We ran r2SCAN+rVV10 on the P21/c monoclinic phase of Hf$_{0.5}$Zr$_{0.5}$O$_{2}$ with Y dopants at 6.25% of cation sites and charge-neutralizing O vacancies at 1.56% of sites (polar-phase (001) in-plane lattice, ε$_{∥}$ = 0%, this phase in its lowest-energy epitaxial orientation, single quasirandom Hf$_{15}$Zr$_{15}$Y$_{2}$O$_{63}$ supercell) and found that its mean Born effective charge of Y is 3.91 e, its mean Born effective charge of Hf is 5.13 e, its mean Born effective charge of Zr is 5.22 e and its mean Born effective charge of O is -2.59 e.